{"compound": "amorphous indium gallium zinc oxide with an atomic ratio of In:Ga:Zn = 3:1:1", "system": "Ga atom (bonded to 4 O; 3.59 Å from the defect) at an O vacancy holding one H (charge +1; as H on metal; the missing O was bonded to 3 In; nearest metals In at 2.0 Å, In at 2.1 Å, In at 2.2 Å, In at 3.2 Å and Ga at 3.6 Å)", "method": "LAK on r²SCAN geometries", "remark": "such values missed their lab check; a learned potential made the glass", "C_Q(⁷¹Ga) [MHz]": -18.3}
{"compound": "amorphous Ga2O3", "system": "Ga atom (bonded to 4 O at 1.80 to 1.85 Å), defect-free, quenched sample 2", "method": "LAK on r²SCAN geometries", "remark": "such values missed their lab check; a learned potential made the glass", "C_Q(⁷¹Ga) [MHz]": 19.5}
{"compound": "amorphous InGaZnO4 quenched at 270 K/ps", "system": "Ga atom (bonded to 4 O at 1.81 to 1.90 Å), defect-free, quenched sample 8", "method": "LAK on r²SCAN geometries", "remark": "such values missed their lab check; a learned potential made the glass", "C_Q(⁷¹Ga) [MHz]": -12.1}
{"compound": "amorphous indium gallium zinc oxide with an atomic ratio of In:Ga:Zn = 2:1:2", "system": "Ga atom (bonded to 5 O; 2.32 Å from the defect) at interstitial H (charge -1; as a hydroxyl; nearest metals Ga at 2.3 Å, In at 2.4 Å, Zn at 2.7 Å, In at 2.7 Å and Zn at 2.8 Å)", "method": "r²SCAN", "remark": "such values missed their lab check; a learned potential made the glass; it may ionize in a larger cell; metals trap two of the electrons, and in HSE06 such forms are almost never as stable as charge +1", "C_Q(⁷¹Ga) [MHz]": -41.2, "quadrupolar asymmetry parameter η_Q": 0.42}
{"compound": "a-InGaO (In:Ga = 1:5)", "system": "Ga atom (bonded to 5 O; to 4 O without the defect; 3.32 Å from the defect) at an O vacancy holding one H (charge +1; as H on metal; the missing O was bonded to 3 Ga; nearest metals Ga at 2.0 Å, Ga at 2.2 Å, Ga at 2.7 Å, Ga at 3.0 Å and Ga at 3.3 Å)", "method": "LAK on r²SCAN geometries", "remark": "such values missed their lab check; a learned potential made the glass; includes a lasting rearrangement of the glass", "C_Q(⁷¹Ga) [MHz]": 13.5}
{"compound": "amorphous In-Ga-Zn oxide (In:Ga:Zn = 1:3:6)", "system": "Ga atom (bonded to 4 O; 3.47 Å from the defect) at interstitial H (charge -1; as H on metal; nearest metals Zn at 1.7 Å, In at 1.8 Å, In at 2.7 Å, Zn at 3.3 Å and In at 3.4 Å)", "method": "r²SCAN", "remark": "such values missed their lab check; a learned potential made the glass; usually not the lowest form at this charge", "C_Q(⁷¹Ga) [MHz]": -14.3, "quadrupolar asymmetry parameter η_Q": 0.74}
{"compound": "amorphous In-Ga-Zn oxide (In:Ga:Zn = 2:2:1)", "system": "Ga atom (bonded to 5 O; 2.97 Å from the defect) at interstitial H (charge -1; as H on metal; nearest metals In at 2.0 Å, Ga at 2.1 Å, In at 2.2 Å, Ga at 2.6 Å and Ga at 3.0 Å)", "method": "r²SCAN", "remark": "such values missed their lab check; a learned potential made the glass; usually not the lowest form at this charge; the sign means little, as η is near 1", "C_Q(⁷¹Ga) [MHz]": -7.0, "quadrupolar asymmetry parameter η_Q": 0.95}
{"compound": "amorphous In-Ga-Zn oxide (In:Ga:Zn = 2:3:1)", "system": "Ga atom (bonded to 4 O; 3.60 Å from the defect) at interstitial H (charge +1; as a hydroxyl; nearest metals Ga at 2.4 Å, In at 2.4 Å, Zn at 2.5 Å, Ga at 2.6 Å and Ga at 2.9 Å)", "method": "LAK on r²SCAN geometries", "remark": "such values missed their lab check; a learned potential made the glass", "C_Q(⁷¹Ga) [MHz]": -9.9}
{"compound": "amorphous In-Ga-Zn oxide (In:Ga:Zn = 2:1:1)", "system": "Ga atom (bonded to 4 O; 3.46 Å from the defect) at an O vacancy (charge +2; the missing O was bonded to 2 In and 1 Ga; nearest metals In at 2.3 Å, Ga at 2.4 Å, In at 2.4 Å, In at 2.7 Å and Ga at 3.5 Å)", "method": "r²SCAN", "remark": "such values missed their lab check; a learned potential made the glass; includes a lasting rearrangement of the glass", "C_Q(⁷¹Ga) [MHz]": 18.0, "quadrupolar asymmetry parameter η_Q": 0.45}
{"compound": "amorphous Ga-Zn oxide (Ga:Zn = 1:5)", "system": "Ga atom (bonded to 4 O; 3.93 Å from the defect) at an O vacancy holding one H (charge +1; as H on metal; the missing O was bonded to 2 Ga and 1 Zn; nearest metals Ga at 1.7 Å, Zn at 1.8 Å, Ga at 3.0 Å, Zn at 3.5 Å and Zn at 3.5 Å)", "method": "LAK on r²SCAN geometries", "remark": "such values missed their lab check; a learned potential made the glass; includes a lasting rearrangement of the glass", "C_Q(⁷¹Ga) [MHz]": 17.4}
{"compound": "amorphous In-Ga-Zn oxide (In:Ga:Zn = 1:2:1)", "system": "Ga atom (bonded to 4 O; to 5 O without the defect; 2.31 Å from the defect) at an O vacancy holding one H (charge -1; as H on metal; the missing O was bonded to 3 Ga; nearest metals Ga at 1.4 Å, Zn at 2.0 Å, Ga at 2.3 Å, Zn at 3.0 Å and Ga at 3.2 Å)", "method": "r²SCAN", "remark": "such values missed their lab check; a learned potential made the glass; metals trap two of the electrons, and in HSE06 such forms are almost never as stable as charge +1", "C_Q(⁷¹Ga) [MHz]": -27.7, "quadrupolar asymmetry parameter η_Q": 0.29}
{"compound": "amorphous indium gallium zinc oxide with an atomic ratio of In:Ga:Zn = 1:4:1", "system": "Ga atom (bonded to 4 O; 3.73 Å from the defect) at interstitial H (charge -1; as a hydroxyl; nearest metals Ga at 2.4 Å, Zn at 2.5 Å, Zn at 2.5 Å, Ga at 2.8 Å and In at 3.0 Å)", "method": "HSE06 on r²SCAN geometries", "remark": "such values missed their lab check; a learned potential made the glass; it may ionize in a larger cell; metals trap two of the electrons, and in HSE06 such forms are almost never as stable as charge +1; the sign means little, as η is near 1", "C_Q(⁷¹Ga) [MHz]": 15.5}
{"compound": "amorphous indium gallium zinc oxide with an atomic ratio of In:Ga:Zn = 1:1:2", "system": "Ga atom (bonded to 4 O; 2.34 Å from the defect) at interstitial H (charge +1; as a hydroxyl; nearest metals Ga at 2.3 Å, Zn at 2.4 Å, Ga at 2.7 Å, Zn at 2.9 Å and Ga at 3.6 Å)", "method": "LAK on r²SCAN geometries", "remark": "such values missed their lab check; a learned potential made the glass", "C_Q(⁷¹Ga) [MHz]": -17.3}
{"compound": "amorphous indium gallium zinc oxide with an atomic ratio of In:Ga:Zn = 1:3:2", "system": "Ga atom (bonded to 5 O; 3.70 Å from the defect) at an O vacancy holding two H (charge 0; as two H on metals; the missing O was bonded to 1 Ga and 3 Zn; nearest metals Ga at 1.8 Å, Zn at 2.0 Å, Zn at 2.2 Å, Zn at 2.2 Å and Ga at 3.0 Å)", "method": "HSE06 on r²SCAN geometries", "remark": "such values missed their lab check; a learned potential made the glass", "C_Q(⁷¹Ga) [MHz]": 32.1}
{"compound": "amorphous indium gallium zinc oxide with an atomic ratio of In:Ga:Zn = 5:1:6", "system": "Ga atom (bonded to 4 O; 3.01 Å from the defect) at interstitial H (charge -1; as H on metal; nearest metals Zn at 1.7 Å, Zn at 1.8 Å, In at 2.6 Å, In at 2.9 Å and Ga at 3.0 Å)", "method": "HSE06 on r²SCAN geometries", "remark": "such values missed their lab check; a learned potential made the glass; usually not the lowest form at this charge; the sign means little, as η is near 1", "C_Q(⁷¹Ga) [MHz]": -20.0}
{"compound": "a-InGaO (In:Ga = 2:1)", "system": "Ga atom (bonded to 4 O at 1.81 to 1.91 Å) (the higher in coupling of 2 such), defect-free, quenched sample 1", "method": "HSE06 on r²SCAN geometries", "remark": "such values missed their lab check; a learned potential made the glass", "C_Q(⁷¹Ga) [MHz]": 20.6}